## clean (0001) surface of cobalt, C atom (bonded to H, 2 C and Ru; C-C 1.50 to 1.54 Å, C-Ru 2.15 Å; one of 2 alike) of intact adsorbed (benzene)(1,3-cyclohexadiene)ruthenium, adsorption density 1.19 nm⁻²
PBEsol ΔSCF on r2SCAN+rVV10 geometries results
remark: not checked against measurements; partly dissociated, with a bond stretched by over 18%
core-level C 1s binding-energy shift (relative to C bonded to H, 2 C and Ru in gaseous Ru(C6H6)(chd), C-C 1.43 to 1.52 Å, C-Ru 2.16 Å, after adding the adsorbate-free surface's work function): -0.30 eV

## clean m-HfO2(001), C atom (bonded to 2 H and C, and to O of the surface) of intact adsorbed C2H4, adsorption density 0.95 nm⁻²
r2SCAN ΔSCF on r2SCAN+rVV10 geometries results
remark: not checked against measurements; the surface is metastable, as it has a lower form; a bond of the surface opens
C 1s CLS vs. the C site with 2 H and one C as bonded neighbors in gas-phase C2H4: 0.59 eV
initial-state contribution to the C 1s core-level shift relative to C bonded to 2 H and C in gas-phase C2H4: 2.03 eV
final-state contribution to the C 1s core-level shift relative to C bonded to 2 H and C in gas-phase C2H4: -1.44 eV

## bare anatase TiO2(101), C atom (bonded to 2 H, C and S) of intact adsorbed BuSH, coverage 0.86 per nm²
HSE06 ΔSCF on r2SCAN+rVV10 geometries results
remark: not checked against measurements
core-level C 1s binding-energy shift (relative to C bonded to 2 H, C and S in gaseous BuSH): -0.33 eV

## Pt(111), with a quarter layer of O in fcc hollows (2×2), C atom (in C9H15Pt; bonded to 3 C and Pt) of the adsorbed product of the step Pt(MeCp)Me3 → C9H15Pt* + H* (Pt(MeCp)Me3 dissociates at a C-H bond of the ring's methyl), coverage 0.94 per nm²
PBEsol ΔSCF on r2SCAN+rVV10 geometries results
remark: not checked against measurements; the program warned about the relaxation's electronic state; the product may have lower forms
core-level C 1s binding-energy shift (relative to C bonded to 3 C and Pt in gaseous Pt(MeCp)Me3, after adding the adsorbate-free surface's work function): -0.27 eV

## hydroxyl-covered (0001) face of alpha-Al2O3 bearing 15.3 bridged OH groups per square nanometre, C atom (in CH3AlClO3; bonded to 3 H and O) of the adsorbed product of the step O-AlMeCl* + O3 → O-AlCl(OOOMe)* (earlier: AlMe2Cl monomer binds at O-H and loses Me as CH4), adsorption density 0.73 nm⁻²
r2SCAN ΔSCF on r2SCAN+rVV10 geometries results
remark: not checked against measurements; the product may have lower forms
ΔBE(C 1s) vs. C bonded to 3 H and Al in AlMe2Cl(g): 0.60 eV
initial-state contribution to the C 1s core-level shift relative to C bonded to 3 H and Al in gaseous AlMe2Cl: 0.94 eV
screening (final-state) component of the C 1s XPS shift relative to C bonded to 3 H and Al in free Me2AlCl molecules: -0.34 eV

## clean (111) surface of aluminum, C atom (in CO; bonded to O, and to Al of the surface) of the adsorbed product of the step CoCp(CO)2 → Co(C5H5)(CO)* + CO*, adsorption density 0.91 nm⁻²
PBEsol ΔSCF on r2SCAN+rVV10 geometries results
remark: not checked against measurements; the product may have lower forms
C 1s binding energy shift vs. C bound to O and Co in gaseous CpCo(CO)2 (adsorbate-free surface's work function added): -3.02 eV

## clean (111) surface of copper, C atom (bonded to 3 H and C; one of 2 alike) of intact adsorbed AlMe2(OiPr), adsorption density 0.67 nm⁻²
r2SCAN ΔSCF on r2SCAN+rVV10 geometries results
remark: not checked against measurements
core-level C 1s binding-energy shift (relative to C bonded to 3 H and C in gaseous AlMe2(OiPr), after adding the adsorbate-free surface's work function): -1.11 eV
initial-state part of the C 1s shift (relative to C bonded to 3 H and C in gaseous AlMe2(OiPr), after adding the adsorbate-free surface's work function): 0.95 eV
final-state (screening) part of the C 1s shift (relative to C bonded to 3 H and C in gaseous AlMe2(OiPr), after adding the adsorbate-free surface's work function): -2.06 eV

## 4H-SiC [P63mc], P on C's site next to a vacancy of Si, 4H polytype, charge -3, on the Si site with 4 C at 1.88 to 1.89 Å and the C site with 4 Si at 1.89 Å, atom: C with 3 Si at 1.78 Å, 2.1 Å from the defect
r2SCAN ΔSCF results
remark: such values missed their lab check
C 1s BE shift referenced to the same crystallographic site in the pristine host: -2.96 eV
C 1s binding energy minus its site-averaged value in the defect-free lattice: -2.99 eV
initial-state term of ΔEB(C 1s) (defective minus perfect crystal, same site): -2.73 eV
core-hole screening component of the carbon 1s XPS chemical shift vs. the same crystallographic site in the defect-free crystal: -0.23 eV

## ruthenium (0001) bearing a complete H adlayer in the fcc positions, C atom (in C16H40N4Ta, which has no bond to the surface; bonded to N and 3 C) of reacted Ta(NtBu)(NEt2)3 (turned into C16H40N4Ta (with H from the slab, with no bond to the surface)), adsorption density 0.63 nm⁻²
r2SCAN ΔSCF on r2SCAN+rVV10 geometries results
remark: not checked against measurements; other products may be lower; the hole is probably overscreened in this small cell; a charge-transfer final state, so the main line may lie higher
core-level C 1s binding-energy shift (relative to C bonded to N and 3 C in gaseous Ta(NtBu)(NEt2)3, after adding the adsorbate-free surface's work function): 1.77 eV
final-state (screening) part of the C 1s shift (relative to C bonded to N and 3 C in gaseous Ta(NtBu)(NEt2)3, after adding the adsorbate-free surface's work function): -0.41 eV

## hydroxylated bixbyite In2O3(111), with 3.4 bridging OH per nm², C atom (in C5H7O2; bonded to H and 2 C) of reacted acetylacetone (enol) (split into C5H7O2 (on In) and H (on O)), coverage 0.56 per nm²
HSE06 ΔSCF on r2SCAN+rVV10 geometries results
remark: not checked against measurements; other products may be lower
C 1s XPS chemical shift vs. C bonded to H and 2 C in the free acetylacetone (Hacac) molecule: -1.48 eV

## bare AlN(10-10), C atom (in C2H5; bonded to 2 H and C, and to Al of the surface) of the adsorbed product of the step ZnEt2 → ZnEt* + Et*, coverage 1.08 per nm²
PBEsol ΔSCF on r2SCAN+rVV10 geometries results
remark: not checked against measurements; the product may have lower forms
ΔEB(C 1s) versus C bonded to 3 H and C in ZnEt2 vapour: -1.97 eV

## bare θ-TaN(0001), ending in Ta, C atom (in C4H12NSi; bonded to 3 H and Si, and to Ta of the surface) of reacted SiMe3(NMe2) (split into C4H12NSi (on Ta), CH2 (on Ta) and H (on Ta)), adsorption density 1.12 nm⁻²
RPBE ΔSCF on r2SCAN+rVV10 geometries results
remark: not checked against measurements; the surface is metastable, as it has a lower form; other products may be lower
core-level C 1s binding-energy shift (relative to C bonded to 3 H and Si in gaseous SiMe3(NMe2), after adding the adsorbate-free surface's work function): -0.81 eV

## SiO2 on 4H-SiC(1-100), C atom (bonded to 1 C at 1.33 Å and 3 Si at 1.97 to 1.99 Å; bonded to the added C; 0.2 Å into the 4H-SiC from the interface) at interstitial C (charge 0; 1.0 Å into the amorphous SiO2 from the interface) in a stack
PBEsol ΔSCF on HSE06 geometries results
remark: atoms' shifts narrowly missed their lab check; one small model of the interface; includes a wider rearrangement of the stack; atoms move off their sites
C 1s BE shift vs. the same atom without the defect: 0.70 eV
C 1s core-level shift in the initial-state approximation, with respect to the same atom in the absence of the defect: 0.49 eV
final-state contribution to the C 1s core-level shift relative to the same atom without the defect: 0.21 eV

## bare Mo(110), C atom (in C10H9Ni; bonded to H and 2 C, and to Mo of the surface; one of 3 alike) of reacted NiCp2 (split into C10H9Ni (on Mo) and H (on Mo)), coverage 0.89 per nm²
r2SCAN ΔSCF on r2SCAN+rVV10 geometries results
remark: not checked against measurements; other products may be lower
work-function-corrected C 1s binding energy shift vs. C with 4 bonded H neighbours in CH4 vapour (Φ of the adsorbate-free surface added): -2.37 eV
C 1s binding-energy shift excluding final-state relaxation, with the pre-adsorption surface work function added (reference: C bonded to 4 H in gas-phase CH4): 2.03 eV
final-state (FS) term of the C 1s CLS (ref. C bound to 4 H in CH4 gas, adsorbate-free surface WF added): -4.40 eV

## α-cristobalite SiO2(101) slab with Si-H coverage of 4.9/nm², C atom (in C5H9O2; bonded to H, O and 2 C) of reacted acetylacetone (enol) (turned into C5H9O2 (with H from the slab, on Si)), adsorption density 0.61 nm⁻²
r2SCAN ΔSCF on r2SCAN+rVV10 geometries results
remark: not checked against measurements; other products may be lower
C 1s core-level shift relative to C bonded to O and 2 C in gas-phase Hacac (heavy-atom neighbors at 1.25, 1.43 and 1.50 Å): -0.89 eV
initial-state part of the C 1s shift (relative to C bonded to O and 2 C in gaseous Hacac, 1.25, 1.43 and 1.50 Å from its heavy neighbours): -0.27 eV
final-state (screening) part of the C 1s shift (relative to C bonded to O and 2 C in gaseous Hacac, 1.25, 1.43 and 1.50 Å from its heavy neighbours): -0.62 eV

## clean Cu2O(111), C atom (in C3H7Cl2Si; bonded to 3 H and C) of reacted Si(nPr)Cl3 (split into C3H7Cl2Si (on Cu and O) and Cl (on Cu)), adsorption density 0.81 nm⁻²
HSE06 ΔSCF on r2SCAN+rVV10 geometries results
remark: not checked against measurements; another termination may be more stable; the surface is metastable, as it has a lower form; includes a rearrangement of the slab; other products may be lower
core-level C 1s binding-energy shift (relative to C bonded to 3 H and C in gaseous Si(nPr)Cl3): -1.00 eV

## H-terminated Si0.5Ge0.5(100)-(2×1) (one H per dimer atom), C atom (in C6H18HfN3; bonded to 3 H and N; one of 6 alike) of the adsorbed product of the step Si-H* + Hf(NMe2)4 → Si-Hf(NMe2)3* + HNMe2, adsorption density 0.82 nm⁻²
PBEsol ΔSCF on r2SCAN+rVV10 geometries results
remark: not checked against measurements; one random arrangement of the alloy; the product may have lower forms
C 1s binding-energy shift relative to gas-phase Hf(NMe2)4 (C bonded to 3 H and N), averaged over 8 atoms of this kind: -0.13 eV

## bare β-Si3N4(10-10), C atom (in a molecule with no bond to the surface; bonded to 3 H and Ga; C-Ga 1.88 Å) of intact adsorbed GaMe3, coverage 0.76 per nm²
r2SCAN ΔSCF on r2SCAN+rVV10 geometries results
remark: not checked against measurements; partly dissociated, with a bond stretched by over 18%; at best metastable, as a reacted form is lower; less sure, as electrons probably drifted into a level that the hole pulls down
chemical shift ΔEb of the C 1s core level relative to C with 3 H and one Ga as bonded neighbours in an isolated Ga(CH3)3 molecule: 0.85 eV
final-state effect on the carbon 1s binding-energy shift relative to carbon bonded to 3 H and Ga in gas-phase trimethylgallium: -1.57 eV

## hydroxylated monoclinic ZrO2(001), with 7.5 bridging OH per nm², C atom (in C4H13HfN2O; bonded to 3 H and N; one of 4 alike) of the adsorbed product of the step O-Hf(NMe2)3* + H2O → O-Hf(NMe2)2(OH)* + HNMe2 (earlier: Hf(NMe2)4 binds at O-H and loses NMe2 as HNMe2), coverage 0.93 per nm²
r2SCAN ΔSCF on r2SCAN+rVV10 geometries results
remark: not checked against measurements; the product may have lower forms
C 1s binding-energy shift relative to gas-phase Hf(NMe2)4 (C bonded to 3 H and N), averaged over 8 atoms of this kind: -0.46 eV
initial-state contribution to the C 1s core-level binding-energy shift relative to C bonded to 3 H and N in gaseous Hf(NMe2)4, averaged over 8 such atoms: 0.39 eV
final-state (screening) contribution to the C 1s core-level shift relative to C bonded to 3 H and N in gaseous Hf(NMe2)4, a mean over 8 such atoms: -0.85 eV

## clean GaN(10-10), C atom (in CH3AlCl; bonded to 3 H and Al) of reacted AlMe2Cl (split into CH3AlCl (on Ga and N) and CH3 (on Ga)), adsorption density 1.01 nm⁻²
r2SCAN ΔSCF on r2SCAN+rVV10 geometries results
remark: not checked against measurements; other products may be lower
ΔBE(C 1s) vs. C bonded to 3 H and Al in AlMe2Cl(g): -1.50 eV
initial-state contribution to the C 1s core-level shift relative to C bonded to 3 H and Al in gaseous AlMe2Cl: -0.12 eV
screening (final-state) component of the C 1s XPS shift relative to C bonded to 3 H and Al in free Me2AlCl molecules: -1.38 eV

## clean NiSi(010) slab (Miller indices referred to the Pnma cell with b shortest), C atom (bonded to 3 H and N; C-N 1.45 Å; one of 8 alike) of intact adsorbed Ta(NMe2)5, adsorption density 0.44 nm⁻²
RPBE ΔSCF on r2SCAN+rVV10 geometries results
remark: not checked against measurements; the thin slab distorts; the surface is metastable, as it has a lower form; at best metastable, as a reacted form is lower; the hole is probably overscreened in this small cell; a charge-transfer final state, so the main line may lie higher
C 1s BE shift (adsorbate-free surface WF added, ref. C bonded to 3 H and N in PDMAT gas): 0.72 eV

## clean TiN(100), C atom (in C9H17N2Zr; bonded to H, 2 C and Zr; one of 5 alike) of the adsorbed product of the step ZrCp(NMe2)3 → Zr(C5H5)(NMe2)2* + NMe2*, adsorption density 0.86 nm⁻²
PBEsol ΔSCF on r2SCAN+rVV10 geometries results
remark: not checked against measurements; the program warned about the relaxation's electronic state; the product may have lower forms
core-level C 1s binding-energy shift (relative to C bonded to H, 2 C and Zr in gaseous ZrCp(NMe2)3, after adding the adsorbate-free surface's work function): -1.77 eV

## clean (111) surface of iridium, C atom (bonded to 3 H and C; one of 2 alike) of intact adsorbed iPrOH, adsorption density 0.98 nm⁻²
RPBE ΔSCF on r2SCAN+rVV10 geometries results
remark: not checked against measurements
core-level C 1s binding-energy shift (relative to C bonded to 3 H and C in gaseous iPrOH, a mean over 2 such atoms, after adding the adsorbate-free surface's work function): -0.84 eV

## Si(100)-(2×1), with one Cl on each dimer atom, C atom (in C6H18AlN3; bonded to 3 H and N; C-N 1.49 Å; one of 2 alike) of reacted Al(NMe2)3 (turned into C6H18AlClN3 (with Cl from the slab, on Si)), coverage 0.85 per nm²
HSE06 ΔSCF on r2SCAN+rVV10 geometries results
remark: not checked against measurements; other products may be lower
C 1s core-electron binding energy shift (ΔCEBE) from C bonded to 3 H and N in an isolated Al(NMe2)3 molecule: -0.51 eV